Formula & Symmetry & Functional & Remark & Result \\
\hline
GaAl₆BN₈ & F4̄3m & revTPSS & doubtful & hole eff. mass (directional harmonic avg.) 0.632 m0 \\
ZnMg₃SeTeS₂ & Pmm2 & r2SCAN+D4 & doubtful & hole eff. mass (directional harmonic avg.) 0.662 m0 \\
Cd2Mg5O7 & R3m & r2SCAN & - & hole eff. mass (directional harmonic avg.) 1.305 m0; Hill-averaged shear modulus GH 36.34 GPa; isotropic Young's modulus in the Voigt–Reuss–Hill (VRH) scheme 98.73 GPa; elastic tensor component C11 175.1 GPa; elastic tensor component C12 82.53 GPa \\
CaSn₂Se₃ & P3̄m1 & PBEsol & doubtful: the gap is so narrow that the bands may be inverted & hole eff. mass (directional harmonic avg.) 0.133 m0 \\
ZnAt2 & P-3m1 & LDA & - & hole eff. mass (directional harmonic avg.) 0.397 m0; Hill-averaged shear modulus GH 10.45 GPa; isotropic Young's modulus in the Voigt–Reuss–Hill (VRH) scheme 27.39 GPa; elastic tensor component C11 57.88 GPa; elastic tensor component C12 23.96 GPa \\
Ga₂Al₄PNAs₄ & Cm & MS-PBEl & doubtful & hole eff. mass (directional harmonic avg.) 0.238 m0 \\
ScInAl₂N₄ & P4̄m2 & PBEsol & - & hole eff. mass (directional harmonic avg.) 0.992 m0; Hill-averaged shear modulus GH 67.74 GPa; isotropic Young's modulus in the Voigt–Reuss–Hill (VRH) scheme 179.2 GPa; elastic tensor component C11 299.4 GPa; elastic tensor component C12 64.87 GPa \\
Ba4H4AtCl3 & I4mm & r2SCAN & - & hole eff. mass (directional harmonic avg.) 0.997 m0; ω_max(Γ) of the simulation cell 911.3 1/cm; mixing energy relative to BaHAt and BaHCl in the P4/nmm structure 43.64 meV per atom \\
Au₂CdSnS₃Se & Cm & r2SCAN & - & hole eff. mass (directional harmonic avg.) 0.503 m0 \\
RbGaSbH & P3m1 & HLE17 & doubtful & hole eff. mass (directional harmonic avg.) 0.140 m0 \\
ordered K₀.₅Na₁.₅O & P4̄m2 & HLE16 & doubtful & hole eff. mass (directional harmonic avg.) 6.212 m0 \\
Hf₂TeSeS₈ & P1̄ & HSE06+D3(BJ) & - & hole eff. mass (directional harmonic avg.) 0.305 m0; Hill-averaged shear modulus GH 30.16 GPa; isotropic Young's modulus in the Voigt–Reuss–Hill (VRH) scheme 73.42 GPa; ω_max(Γ) of the simulation cell 346.0 1/cm; νH 0.217 \\
SnPbSe₄O₁₂ & P1̄ & SCAN+rVV10 & doubtful & hole eff. mass (directional harmonic avg.) 2.511 m0 \\
SrCaMgN₆C₆O₆ & R3 & vdW-DF2 & - & hole eff. mass (directional harmonic avg.) 2.812 m0; ω_max(Γ) of the simulation cell 1476 1/cm; mixing energy relative to Ca₂MgN₆C₆O₆ and Sr₂MgN₆C₆O₆ in the R3̄ structure 2.223 meV per atom \\
InGa₂BAs₂P₂ & Cm & PBEsol & doubtful: the gap is so narrow that the bands may be inverted & hole eff. mass (directional harmonic avg.) 0.120 m0 \\
Rb2AuBi & Cmcm & TASK & doubtful & hole eff. mass (directional harmonic avg.) 1.876 m0 \\